DFT results

Crystal; Case; Functional; Remark; Result
c-diindium trioxide; Zn-on-In substitution neighboring a Zn-on-In substitution, charge -1, spin 1/2, on the In site with 6 O at a mean 2.18 Å and the In site with 6 O at a mean 2.19 Å, about C1 symmetry, nucleus: Zn with 6 O at 2.07 to 2.25 Å, part of the defect, 2.07 Å from the atom with the most spin; HSE06; "this charge is never the stable one; the sign means little, as η is near 1"; "⁶⁷Zn quadrupolar coupling constant CQ 10.4 MHz; quadrupole asymmetry parameter 0.98"
wurtzite zinc monoxide; Cu-on-Zn substitution neighboring a Mg-on-Zn substitution, charge +1, spin 1, about C1 symmetry, nucleus: Zn with 4 O at 1.95 to 2.04 Å, 3.31 Å from the atom with the most spin; r²SCAN on HSE06 geometries; -; "⁶⁷Zn quadrupolar coupling constant CQ 10.7 MHz; spin density integrated over the atom's Voronoi cell 0.006 electrons"